optB88-vdW//rev-vdW-DF2 run on CH₃CCH adsorbed on the Mo (111) facet (remark: the same calculation in rev-vdW-DF2 missed its lab check) finished: adsorption energy (negative if bound) = -2.95 eV, formation energy (against CH4(g) and H2(g)) = 1.82 eV
RPBE-D3//r2SCAN+rVV10 run on Hf(NEt2)4 adsorbed on amorphous HfO2 with 6.7 OH per nm², intact molecule, surface coverage 0.42 nm^-2 (remark: not checked against measurements; one small patch, and a learned potential made the glass; at best metastable, as a reacted form is lower in r2SCAN+rVV10) finished: adsorption energy (negative if bound) = -1.49 eV
r2SCAN+rVV10 run on trimethylsiloxy-functionalized α-cristobalite SiO₂(101) (2.4 OSiMe3 and 2.4 OH per nm²) with adsorbed HCHO, intact molecule, surface coverage 0.61 nm^-2 (remark: not checked against measurements; distant slab atoms move, so it may depend on the cell's size; one of several forms of this termination; at best metastable, as a reacted form is lower in r2SCAN+rVV10) finished: adsorption energy (negative if bound) = -0.60 eV
RPA+rSE@PBEsol//r2SCAN+rVV10 run on HF adsorbed on Br-terminated Si(100)-(2×1) with one Br per dimer atom, intact molecule, surface coverage 0.85 nm^-2 (remark: not checked against measurements) finished: adsorption energy (negative if bound) = -0.24 eV
RPBE//rev-vdW-DF2 run on P(CH3)3 adsorbed on Al-terminated θ-CuAl2(001) (remark: the same calculation in rev-vdW-DF2 missed its lab check) finished: adsorption energy (negative if bound) = -0.50 eV, formation energy (against CH4(g), PH3(g) and H2(g)) = 1.23 eV
r2SCAN+rVV10//rev-vdW-DF2 run on Ru(dmpd)2 adsorbed on Ru(10-15), dmpd: 2,4-dimethylpentadienyl (remark: the same calculation in rev-vdW-DF2 missed its lab check; some starts fell apart, so it may be short-lived) finished: adsorption energy (negative if bound) = -5.34 eV, formation energy (against Ru(s), CH4(g) and H2(g)) = 10.29 eV
RPBE-D3//r2SCAN+rVV10 run on H₂S on β-Si₃N₄(0001) with surface coverages of 6.0 OH/nm² and 6.0 NH/nm², intact molecule, surface coverage 0.67 nm^-2 (remark: not checked against measurements; the surface is metastable, as it has a lower form) finished: adsorption energy (negative if bound) = -0.32 eV
rev-vdW-DF2 run on Ti(OiPr)4 adsorbed on bare Co(0001), intact molecule, surface coverage 0.68 nm^-2 (remark: the same calculation in r2SCAN+rVV10 missed its lab check) finished: adsorption energy (negative if bound) = -1.91 eV
r2SCAN+rVV10//rev-vdW-DF2 run on HN(CH₃)₂ on Hf/N-terminated HfN(100) (remark: the same calculation in rev-vdW-DF2 missed its lab check; the program warned about an electronic state) finished: adsorption energy (negative if bound) = -1.36 eV, formation energy (against CH4(g), NH3(g) and H2(g)) = 0.75 eV
optB88-vdW//rev-vdW-DF2 run on AlH(CH₃)₂ on Al/Ni-terminated NiAl(110) with 12.8 preadsorbed Al atoms/nm², slab area 0.94 × 10⁻¹⁴ cm² per cell (remark: the same calculation in rev-vdW-DF2 missed its lab check on clean surfaces) finished: adsorption energy (negative if bound) = -1.43 eV, change in adsorption energy from the clean surface (positive if weaker) = 0.29 eV
RPBE-D3//r2SCAN+rVV10 run on SiH4 adsorbed on chlorinated α-Al2O3(0001), with 5.1 terminal Cl and 5.1 bridging OH per nm², intact molecule, surface coverage 0.73 nm^-2 (remark: not checked against measurements) finished: adsorption energy (negative if bound) = -0.15 eV
RPBE//rev-vdW-DF2 run on SiF4 adsorbed on Ni/Si-terminated NiSi(010) (axes b < a < c) (remark: the same calculation in rev-vdW-DF2 missed its lab check) finished: adsorption energy (negative if bound) = 0.10 eV, formation energy (against HF(g), SiH4(g) and H2(g)) = -4.54 eV
ωB97M-V//r2SCAN+rVV10 run on H₂ on hydroxylated wurtzite ZnO(0001) (5.6 bridging OH/nm²), intact molecule, surface coverage 0.92 nm^-2 (remark: not checked against measurements; the slab has an unscreened polarization field) finished: adsorption energy (negative if bound) = -0.11 eV
r2SCAN+rVV10 run on enol-Hacac(ads) on pristine TiN(100), intact molecule, surface coverage 0.86 nm^-2 (remark: this method missed its lab check) finished: adsorption energy (negative if bound) = -2.19 eV
rev-vdW-DF2//r2SCAN+rVV10 run on ClF₃ adsorbate on the (110) face of chlorinated rutile TiO₂, 2.6 terminal Cl/nm² and 2.6 bridging Cl/nm², intact molecule, surface coverage 0.87 nm^-2 (remark: not checked against measurements; depends on the slab's thickness; at best metastable, as a reacted form is lower in r2SCAN+rVV10) finished: adsorption energy (negative if bound) = -1.00 eV
RPA+rSE@PBEsol//r2SCAN+rVV10 run on HfCl₄/hydroxylated bixbyite In₂O₃(111), bridging OH density 3.4 nm⁻², intact molecule, surface coverage 0.56 nm^-2 (remark: not checked against measurements; at best metastable, as a reacted form is lower in r2SCAN+rVV10; a bond of the surface opens) finished: adsorption energy (negative if bound) = -2.99 eV